Simulation summary

An In atom (bonded to 5 O and 1 H; to 6 O without the defect; 2.03 Å from the defect) at an O vacancy holding one H (charge +1; as H on metal; the missing O was bonded to 3 In; nearest metals In at 2.0 Å, In at 2.2 Å, In at 2.3 Å, Ga at 3.2 Å and Zn at 3.6 Å) in amorphous InGaZnO4 of low density (4.75 g/cm³) was studied in LAK on r2SCAN geometries (remark: such values missed their lab check, which had only other elements; a learned potential made the glass), where its ¹¹⁵In NMR quadrupolar coupling parameter C_Q equals 204 MHz.

The band of the bend of SiH bonded to three Si (6 modes per cell) at the reacting site before the step N-H* + HfCl4 → N-HfCl3* + HCl on Si(100)-(2×1):H,NH$_2$ (one of each per dimer, NH$_2$ at the same end of every dimer in a row) (1.2 nm² surface cell) was studied in r2SCAN+rVV10, where its intensity-weighted mean harmonic frequency equals 616 cm^-1 and its harmonic freq. (deuterated, H → D) equals 455 cm^-1.

the gas-phase reaction Al(acac)(CH3)2 → Al(acac)(CH3) + CH3 (acac: acetylacetonate) was studied in a collision-limit estimate on ωB97M(2)//PBE0-D3(BJ) with Lindemann falloff (remark: not checked against measurements), where its log10 of the upper-bound rate coefficient in s⁻¹ (300 °C, 100 Pa N$_2$ buffer gas) equals -12.3.

A substitutional N impurity paired with a substitutional Al impurity in diamond-cubic germanium (at the measured lattice, charge -2, atom: N with 1 Al at 1.87 Å and 2 Ge at 1.91 to 1.92 Å, part of the defect) was studied in PBEsol ΔSCF on r2SCAN geometries (remark: such values missed their lab check; one k-point can split like atoms by about 0.3 eV), where its N 1s core-level binding energy shift relative to substitutional N on the Ge site in charge state -1 equals -0.48 eV.